Simulation summary

Crystal	Space group	Functional	Calculated smallest direct gap [eV]
ScGaN2	P3m1	optB86b-vdW	2.237
ordered BeCd0.5Zn0.5Te1.5Se0.5	#8	PBEsol	1.567